RPBE-D3//r²SCAN+rVV10 predicts that 1,3-dimethylimidazol-2-ylidene adsorbed on α-cristobalite SiO2(101) with 2.4 OSiMe3 and 2.4 OH per nm² (molecular adsorption, coverage 0.61 nm⁻²) (remark: not checked against measurements; distant slab atoms move, so it may depend on the cell's size; one of several forms of this termination) has an E_slab+ads − E_slab − E_ads,free of -1.02 eV.
r²SCAN + harmonic transition-state theory predicts that a gallium dangling bond back-bonded to three nitrogen atoms near the interface of Si3N4 on polar GaN faces (0.6 Å into the GaN from interface 1, the Ga face, (0001), of GaN against Si3N4, total charge +1, reaction: Ga-H + H on an anion → bare Ga + H2) (remark: one path at one site in one model; only H's modes are counted; no tunnelling; not checked against measurements) has a forward kinetic isotope effect, kH/kD, at 125 °C of 3.9, a forward kinetic isotope effect, kH/kD, at 400 °C of 2.3, a KIE (kH/kD) of the reverse reaction at 125 °C of 2.6 and a KIE (kH/kD) of the reverse reaction at 400 °C of 2.2.
transition-state theory on PBEsol with r²SCAN+rVV10's prefactor gives a single Cu adatom on two layers of pseudomorphic Mo on Ta(110) (remark: not checked against measurements; the added element's arrangement is assumed) a hopping rate per path in the easiest direction at 25 °C of 2.9e+06 s⁻¹, a hopping rate per path in the easiest direction at 100 °C of 3.8e+07 s⁻¹, a hopping rate per path in the easiest direction at 250 °C of 7e+08 s⁻¹ and a hopping rate per path in the easiest direction at 400 °C of 3.5e+09 s⁻¹.
r²SCAN on r²SCAN+rVV10 geometries gives an O atom (bonded to C, and to 2 Mo of the surface; O-C 1.19 Å, O-surface Mo 2.40 to 2.56 Å) of intact adsorbed Mo(CO)6 on Mo(110), with half a layer of O in threefold hollows (2×1) (coverage 0.89 per nm²) (remark: at best metastable, as a reacted form is lower) a ground-state QTAIM charge of O of -1.24 e, a net Bader charge of the core-ionized oxygen atom, core-hole charge included of -0.80 e and a screening electrons gained by the adsorbate with the core hole (Bader count, which overstates charge transfer) of 0.68.
rev-vdW-DF2//r²SCAN+rVV10 predicts that the reaction MoF6 → MoF5* + F* (opening one of the surface's Si-N bonds) on β-Si3N4(0001) with 6.0 OH and 6.0 NH per nm² (1.50 nm² cell) (remark: r2SCAN+rVV10 missed its lab check on barriers; a lower path may exist; includes a surface proton's move; other bonds change too; the slab has a lower form) has a reaction barrier from the adsorbed state of 2.71 eV.
ωB97M-V//ωB97X-D3(BJ) predicts that gaseous Mo(CO)5(PH3) (name: pentacarbonyl(phosphine)molybdenum) has a Mo 4d character of the orbital vacated on vertical ionization of 67 %, an O 2p character of the orbital vacated on vertical ionization of 16 %, a C 2p character of the orbital vacated on vertical ionization of 11 % and an RMS radius of the orbital vacated by vertical ionization of 1.9 angstrom.
PBE0-D3(BJ)/SMD//B3LYP-D4 with 12 explicit outer waters predicts that the aqueous equilibrium [Co(OH)3(H2O)2]⁻ ⇌ [Co(OH)4]²⁻ + H2O + H⁺ (remark: the same calculation in ωB97M-V/SMD missed its lab check; the method's mean absolute error on like measurements is 2.2 log units) has a negative base-10 logarithm of the acid dissociation constant at 25 °C of 9.6.
r2SCAN gives an O atom (bonded to 1 In and 2 Ga; 3.95 Å from the defect) at an O vacancy holding two H (charge +2; as one H on metal and a hydroxyl; the missing O was bonded to 1 In and 3 Ga; nearest metals Ga at 1.9 Å, Ga at 2.2 Å, Ga at 2.3 Å, In at 2.5 Å and Ga at 3.6 Å) in amorphous indium gallium oxide with an atomic In:Ga ratio of 1:5 (remark: not checked against measurements; a learned potential made the glass; without the cell's charged background, about 0.2 eV higher per unit of positive charge; with the core hole its sign may differ) an initial-state O 1s core-level binding energy shift relative to the O average in the defect-free film of -0.86 eV and an O 1s BE shift (initial state only, same atom, defective minus pristine) of 0.03 eV.
rev-vdW-DF2 gives adsorbed CH2CHCHO on Rh(111) (remark: this method missed its lab check on binding energies) a harmonic-oscillator adsorption free energy at 10 Pa, 200 °C of -0.69 eV, a harmonic-oscillator adsorption free energy at 10 Pa, 300 °C of -0.40 eV and a harmonic-oscillator adsorption free energy at 10 Pa, 400 °C of -0.11 eV.
r2SCAN predicts that an O atom (bonded to 2 In and 2 Zn; 3.61 Å from the defect) at an O vacancy (charge +2; the missing O was bonded to 2 In and 2 Zn; nearest metals Zn at 1.9 Å, In at 2.2 Å, In at 2.3 Å, Zn at 2.5 Å and In at 3.6 Å) in amorphous In-Ga-Zn oxide (In:Ga:Zn = 3:1:2) (remark: such values missed their lab check; a learned potential made the glass) has a C_Q (e²qQ/h) of ¹⁷O of -2.92 MHz and a η (EFG) of 0.79.
r2SCAN gives an extra Ga atom in hydrogenated amorphous silicon carbonitride (SiCN:H) with 21% H (mean over cells' lowest sites) (remark: not checked against measurements; the glass is a bond-switching model; the guest binds to a flaw of the glass in some cells) a trap level Et − Ev (+1/+3) of 0.24 eV and a trap level Et − Ev (0/+1) of 1.56 eV.
r²SCAN+rVV10 predicts that the reaction Hf(OiPr)4 → Hf(OiPr)3* + OiPr* (Hf(OiPr)4 = tetraisopropoxohafnium) at a full inhibitor layer of (dimethylamino)trimethylsilane (bound by SiMe3(NMe2) → SiC5H14N* + ½ H2; 2.0 per nm²) on bare tungsten(110) (1.48 nm² supercell) (remark: the inhibitors move aside, over an unknown barrier) has a r‡(Hf–O) for the reacting atoms of 3.07 angstrom and a r‡(O–W) for the reacting atoms of 2.17 angstrom.
r²SCAN ΔSCF on r²SCAN+rVV10 geometries predicts that an O atom (in OH; bonded to H, and to Al and Ni of the surface; donating an H bond to O) of reacted acetic acid (split into C2H3O (on Al and Ni) and OH (on Al and Ni)) on clean NiAl(110) (adsorption density 1.08 nm⁻²) (remark: not checked against measurements; other products may be lower) has a binding-energy shift ΔEb of the O 1s photoemission peak after adding the work function of the surface without adsorbates, taking O attached to H and C in gas-phase AcOH as zero of -4.01 eV, an initial-state part of the O 1s shift (relative to O bonded to H and C in gaseous AcOH, after adding the adsorbate-free surface's work function) of -0.41 eV and a final-state (screening) part of the O 1s shift (relative to O bonded to H and C in gaseous AcOH, after adding the adsorbate-free surface's work function) of -3.60 eV.
PBE0-D3(BJ)//ωB97X-D3(BJ) predicts that the CH2ClCH2⁺ (rearranged) + H + 2e⁻ channel in the electron ionization of gas-phase C2H5Cl (parent molecule: chloroethane) has a thermodynamic threshold energy at 0 K of 11.81 eV.
r²SCAN + dilute-defect thermodynamics gives the point defect Al_i in cubic LiAl3 (space group Pm-3m) (interstitial void site, not a split interstitial, lowest-energy configuration found) (remark: not checked against measurements) an E_f^eff (300 °C, stoichiometric) of 2.47 eV, an apparent defect formation energy at 300 °C, 0.2 at.% excess Al of 2.44 eV and an apparent defect formation energy at 300 °C, 0.2 at.% excess Li of 2.49 eV.
optB88-vdW//rev-vdW-DF2 predicts that the reaction Ru(C6H6)(chd)* → Ru(cyclo[CCHCHCHCHCH])(chd)* + H* on Ru(0001) precovered with 1.3 chd per nm² (1.59 nm² cell, chd: 1,3-cyclohexadiene) (remark: the same calculation in rev-vdW-DF2 missed its lab check on clean surfaces' barriers; the search may have missed a lower arrangement of the layer; any barrier to entering the layer is left out) has a TS energy vs. gas-phase reactant of -0.64 eV.
r²SCAN with HSE06 band edges predicts that the point defect C_O in B-Ta2O5 (space group C2/c) (occupying 8f with 2 Ta neighbours at an average 1.92 Å) (remark: an unsure finite-size correction; the host's gap is unsure) has a trap level Et − Ev (+4/+6) of 2.56 eV and a trap depth Ec − Et (+4/+6) of 2.19 eV.
r²SCAN molecular dynamics gives one impact of a neutral 30 eV Ar atom on (0001) plane of graphite (incident along the normal, on a line that passes 0.70 Å from C at the top and 0.72 Å from C at the top, slab at 0 K) (remark: one trajectory, not a mean) a peak depth of the impinging Ar relative to the slab's highest atom (negative on the vacuum side) of -0.72 angstrom, a smallest projectile–C internuclear distance during the collision of 1.63 angstrom and a maximum E_recoil over all C atoms of the slab of 4.55 eV.
scalar-relativistic MP2 predicts that an isolated pair of neutral Ti and Cr atoms (lowest electronic state found, head-on collision, by centre-of-mass energy) (remark: not checked against measurements; far from CCSD(T), as second order isn't enough) has a minimum approach distance at an energy of 1 eV of 1.289 angstrom, a minimum approach distance at an energy of 3 eV of 1.264 angstrom, a minimum approach distance at an energy of 10 eV of 1.196 angstrom and a minimum approach distance at an energy of 30 eV of 1.073 angstrom.
PBE0-D3(BJ)//ωB97X-D3(BJ) predicts that the electron-attachment-induced cleavage of vapor-phase BHF into neutral BF and the atomic hydrogen anion (remark: not checked against measurements) has a thermodynamic threshold energy at 0 K of 1.65 eV.
PBEsol on r²SCAN+rVV10 geometries gives an unsupported 6-cation-layer HfO2 (110) slab cleaved from the tetragonal P42/nmc phase (top and bottom surfaces each with 2 H2O added per 26 Å², Miller indices of the 3.6 × 3.6 × 5.2 Å cell) (remark: the same calculation in r2SCAN+rVV10 missed its lab check; it may have no barrier to the lower form; only metastable) a γ_surf (mean of both faces, relative to the crystal and free H2O at 0 K) of -0.3 J/m2.
harmonic transition-state theory on r²SCAN+rVV10//rev-vdW-DF2 gives the CCCCC* → CCC* + C2* reaction on silicon-terminated PtSi(011) (axes b < a < c) (remark: the same calculation in rev-vdW-DF2 missed its lab check on barriers; a much lower path may exist) a lg(k_fwd/s⁻¹) at 200 °C of -18.2, a lg(k_fwd/s⁻¹) at 300 °C of -12.8 and a lg(k_fwd/s⁻¹) at 400 °C of -9.0.
transition-state theory with Eckart tunneling on PW6B95-D3(BJ)//ωB97X-D3(BJ) predicts that the gas-phase reaction Si(CH3)2(N(CH3)2)2 + cyclo[NHSiH2NHSiH2] → Si(CH3)2(N(CH3)2)(NHSiH2NHSiH2N(CH3)2) (second reactant: a molecular model of a silazane ring of two Si; surface modeled: silicon nitride) (remark: not checked against measurements; a structure keeps a stray imaginary mode) has a log10(k∞/cm³ molecule⁻¹ s⁻¹) at 100 °C of -23.6, a log10(k∞/cm³ molecule⁻¹ s⁻¹) at 200 °C of -22.2, a log10(k∞/cm³ molecule⁻¹ s⁻¹) at 300 °C of -21.3 and a log10(k∞/cm³ molecule⁻¹ s⁻¹) at 400 °C of -20.6.
ωB97X-D3(BJ) gives gaseous Co(CO)2(NO)(OH2)⁺ (doublet, cation of: aquadicarbonyl(nitrosyl)cobalt) a distance from the Co centre to the nearest ligand C atom of 1.943 angstrom, a largest Co–C separation between centre and ligand of 1.975 angstrom, an internuclear separation R(Co–N) of 1.819 angstrom, a centre-to-ligand Co–O distance of 2.065 angstrom, an angle C-Co-C of 100 degrees and a smallest C–Co–N valence angle of 101 degrees.